Computed values

a single Ru adatom on one layer of pseudomorphic Co on Cu(100) was studied in PBEsol (remark: the same calculation in r2SCAN+rVV10 missed its lab check on metal adatoms; the added element's arrangement is assumed; one such structure, met by chance), where its free-atom-referenced adsorption energy once the atom has entered or restructured the surface equals -6.998 eV.

Within r2SCAN+rVV10, one adsorbed Ir atom at a B-type step (triangular microfacet) of Ir(111) with an alternating Ir–Ag step edge (remark: this method missed its lab check on metal adatoms; the added element's arrangement is assumed; one such structure, met by chance) is found to have a free-atom-referenced adsorption energy once the atom has entered or restructured the surface of -7.825 eV.